- natalyite (NaVSi2O6): r²SCAN+U CBM effective mass 32.00 mₑ
- SrCuTeO5 (C2/c): DFT-r2SCAN CBM effective mass 5.30 mₑ
- Rb3Tl3MgCl8 (R-3m): r²SCAN+rVV10 CBM effective mass 1.40 mₑ
- Li3NbO4 (I4/mmm): DFT-r2SCAN CBM effective mass 0.54 mₑ